Calculated properties

KCs2AsCl6 in Fm-3m by the Bethe-Salpeter equation (on r²SCAN's bands) → binding energy of the lowest singlet exciton by the Bethe-Salpeter equation 1.002 eV, height of the first bright exciton above the lowest singlet 0.000 meV, total oscillator strength of the first bright exciton 2.24 per nm³, best-polarised oscillator strength of the first bright exciton 2.2 per nm³, height of the lowest singlet exciton above the lowest triplet 1104.9 meV
RbNaTiO3 in Cmcm by the Bethe-Salpeter equation (on r²SCAN's bands) → binding energy of the lowest singlet exciton by the Bethe-Salpeter equation 1.800 eV, height of the first bright exciton above the lowest singlet 0.000 meV, separation of the lowest singlet from the first that isn't dark 0.000 meV, total oscillator strength of the first bright exciton 0.18 per nm³, best-polarised oscillator strength of the first bright exciton 0.5 per nm³, height of the lowest singlet exciton above the lowest triplet 46.6 meV
W2Ag3Rb7O8 in Cm by the Bethe-Salpeter equation (on r²SCAN's bands) → binding energy of the lowest singlet exciton by the Bethe-Salpeter equation 0.628 eV, height of the first bright exciton above the lowest singlet 126 meV, separation of the lowest singlet from the first that isn't dark 0.000 meV, total oscillator strength of the first bright exciton 0.63 per nm³, best-polarised oscillator strength of the first bright exciton 1.9 per nm³, height of the lowest singlet exciton above the lowest triplet 481.0 meV
AuRb3Cl2 in P63/mcm by the Bethe-Salpeter equation (on r²SCAN's bands) → binding energy of the lowest singlet exciton by the Bethe-Salpeter equation 1.160 eV, height of the first bright exciton above the lowest singlet 0.000 meV, total oscillator strength of the first bright exciton 2.01 per nm³, best-polarised oscillator strength of the first bright exciton 6.0 per nm³, height of the lowest singlet exciton above the lowest triplet 698.9 meV
BaSiN2 in Cmce, gap: G0W0 by the Bethe-Salpeter equation (on r²SCAN's bands) → binding energy of the lowest singlet exciton by the Bethe-Salpeter equation 0.428 eV, height of the first bright exciton above the lowest singlet 222 meV, separation of the lowest singlet from the first that isn't dark 222 meV, height of the lowest singlet exciton above the lowest triplet 59.1 meV
LiGaCl4 in I-4, gap: G0W0 by the Bethe-Salpeter equation (on r²SCAN's bands) → binding energy of the lowest singlet exciton by the Bethe-Salpeter equation 1.844 eV, height of the first bright exciton above the lowest singlet 0.000 meV, separation of the lowest singlet from the first that isn't dark 0.000 meV, total oscillator strength of the first bright exciton 0.22 per nm³, best-polarised oscillator strength of the first bright exciton 0.3 per nm³, height of the lowest singlet exciton above the lowest triplet 397.9 meV
CuK2Br3 in Pnma by the Bethe-Salpeter equation (on r²SCAN's bands) → binding energy of the lowest singlet exciton by the Bethe-Salpeter equation 0.877 eV, height of the first bright exciton above the lowest singlet 5 meV, separation of the lowest singlet from the first that isn't dark 5 meV, total oscillator strength of the first bright exciton 0.58 per nm³, best-polarised oscillator strength of the first bright exciton 1.7 per nm³, height of the lowest singlet exciton above the lowest triplet 295.9 meV
NaRbH2 in R-3m by the Bethe-Salpeter equation (on r²SCAN's bands) → binding energy of the lowest singlet exciton by the Bethe-Salpeter equation 0.929 eV, height of the first bright exciton above the lowest singlet 0.000 meV, total oscillator strength of the first bright exciton 6.83 per nm³, best-polarised oscillator strength of the first bright exciton 10.2 per nm³, height of the lowest singlet exciton above the lowest triplet 280.7 meV
rubidium disulfide (Rb2S2) in P-62m by the Bethe-Salpeter equation (on r²SCAN's bands) → binding energy of the lowest singlet exciton by the Bethe-Salpeter equation 1.456 eV, separation of the lowest singlet from the first that isn't dark 0.000 meV, height of the lowest singlet exciton above the lowest triplet 639.7 meV
scandium oxychloride (ScOCl) in Pmmn by the Bethe-Salpeter equation (on r²SCAN's bands) → binding energy of the lowest singlet exciton by the Bethe-Salpeter equation 1.045 eV, height of the first bright exciton above the lowest singlet 17 meV, separation of the lowest singlet from the first that isn't dark 17 meV, total oscillator strength of the first bright exciton 1.99 per nm³, best-polarised oscillator strength of the first bright exciton 6.0 per nm³, height of the lowest singlet exciton above the lowest triplet 126.4 meV
CdK2Ge2F12 in P-4, gap: G0W0 by the Bethe-Salpeter equation (on r²SCAN's bands) → binding energy of the lowest singlet exciton by the Bethe-Salpeter equation 2.276 eV, height of the first bright exciton above the lowest singlet 282 meV, separation of the lowest singlet from the first that isn't dark 0.000 meV, total oscillator strength of the first bright exciton 0.12 per nm³, best-polarised oscillator strength of the first bright exciton 0.2 per nm³, height of the lowest singlet exciton above the lowest triplet 518.5 meV
Mo2PdO7 in P1 by the Bethe-Salpeter equation (on r²SCAN's bands) → binding energy of the lowest singlet exciton by the Bethe-Salpeter equation 1.644 eV, height of the first bright exciton above the lowest singlet 394 meV, total oscillator strength of the first bright exciton 0.13 per nm³, best-polarised oscillator strength of the first bright exciton 0.4 per nm³, height of the lowest singlet exciton above the lowest triplet 404.5 meV
Ga(NH3)F3 in Aem2 by the Bethe-Salpeter equation (on r²SCAN's bands) → binding energy of the lowest singlet exciton by the Bethe-Salpeter equation 1.195 eV, height of the lowest singlet exciton above the lowest triplet 520.7 meV
AgRhC2O6 in P-31c by the Bethe-Salpeter equation (on r²SCAN's bands) → binding energy of the lowest singlet exciton by the Bethe-Salpeter equation 1.311 eV, height of the first bright exciton above the lowest singlet 790 meV, separation of the lowest singlet from the first that isn't dark 790 meV, total oscillator strength of the first bright exciton 0.50 per nm³, best-polarised oscillator strength of the first bright exciton 0.8 per nm³, height of the lowest singlet exciton above the lowest triplet 480.2 meV
potassium digermanate (K2Ge2O5) in Cc, gap: G0W0 by the Bethe-Salpeter equation (on r²SCAN's bands) → binding energy of the lowest singlet exciton by the Bethe-Salpeter equation 0.999 eV, height of the first bright exciton above the lowest singlet 0.000 meV, separation of the lowest singlet from the first that isn't dark 0.000 meV, total oscillator strength of the first bright exciton 0.19 per nm³, best-polarised oscillator strength of the first bright exciton 0.6 per nm³, height of the lowest singlet exciton above the lowest triplet 189.2 meV
Ba2OCN2 in R-3m by the Bethe-Salpeter equation (on r²SCAN's bands) → binding energy of the lowest singlet exciton by the Bethe-Salpeter equation 0.537 eV, height of the lowest singlet exciton above the lowest triplet 44.0 meV
C4H5O2N3 in P1 by the Bethe-Salpeter equation (on r²SCAN's bands) → binding energy of the lowest singlet exciton by the Bethe-Salpeter equation 1.578 eV, height of the first bright exciton above the lowest singlet 0.000 meV, total oscillator strength of the first bright exciton 1.67 per nm³, best-polarised oscillator strength of the first bright exciton 5.0 per nm³, splitting between the lowest singlet and triplet excitons 1343.7 meV
α-NaOH in Cmcm by the Bethe-Salpeter equation (on r²SCAN's bands) → binding energy of the lowest singlet exciton by the Bethe-Salpeter equation 1.368 eV, height of the first bright exciton above the lowest singlet 0.000 meV, total oscillator strength of the first bright exciton 1.69 per nm³, best-polarised oscillator strength of the first bright exciton 5.1 per nm³, height of the lowest singlet exciton above the lowest triplet 244.6 meV
strontium oxide (SrO) in P63/mmc by the Bethe-Salpeter equation (on r²SCAN's bands) → binding energy of the lowest singlet exciton by the Bethe-Salpeter equation 0.574 eV, height of the first bright exciton above the lowest singlet 0.000 meV, separation of the lowest singlet from the first that isn't dark 0.000 meV, total oscillator strength of the first bright exciton 2.15 per nm³, best-polarised oscillator strength of the first bright exciton 3.2 per nm³, height of the lowest singlet exciton above the lowest triplet 59.0 meV
BaHBr in P4/nmm by the Bethe-Salpeter equation (on r²SCAN's bands) → binding energy of the lowest singlet exciton by the Bethe-Salpeter equation 0.406 eV
SnBrF3 in Cmc21 by the Bethe-Salpeter equation (on r²SCAN's bands) → binding energy of the lowest singlet exciton by the Bethe-Salpeter equation 0.884 eV, separation of the lowest singlet from the first that isn't dark 0.000 meV, height of the lowest singlet exciton above the lowest triplet 254.9 meV
CaH4P2O8 in P-1, gap: G0W0 by the Bethe-Salpeter equation (on r²SCAN's bands) → binding energy of the lowest singlet exciton by the Bethe-Salpeter equation 1.087 eV, separation of the lowest singlet from the first that isn't dark 0.000 meV, height of the lowest singlet exciton above the lowest triplet 135.0 meV
MgAs2O6 in P-31m by the Bethe-Salpeter equation (on r²SCAN's bands) → binding energy of the lowest singlet exciton by the Bethe-Salpeter equation 0.478 eV, height of the first bright exciton above the lowest singlet 0.000 meV, total oscillator strength of the first bright exciton 0.48 per nm³, best-polarised oscillator strength of the first bright exciton 1.4 per nm³, height of the lowest singlet exciton above the lowest triplet 283.2 meV
Cs2LiVO4 in Cmc21, gap: G0W0 by the Bethe-Salpeter equation (on r²SCAN's bands) → binding energy of the lowest singlet exciton by the Bethe-Salpeter equation 2.717 eV, height of the first bright exciton above the lowest singlet 363 meV, separation of the lowest singlet from the first that isn't dark 99 meV, total oscillator strength of the first bright exciton 0.29 per nm³, best-polarised oscillator strength of the first bright exciton 0.9 per nm³, height of the lowest singlet exciton above the lowest triplet 330.0 meV